Computed values

When those unreacted O-H bonds that were held in place (2 per cell) around the step O-H* + SiMe3(NMe2) → O-SiMe2(NMe2)* + CH4 on a-SiO$_2$ with 4.1 surface OH sites per nm² (simulation cell of 1.5 nm²) is calculated with finite-field PBEsol (remark: not checked against measurements; one small patch, and a learned potential made the glass; each bond is taken as a local mode), the summed infrared intensity of their stretches (before the step, field normal to the surface) is 22 km/mol.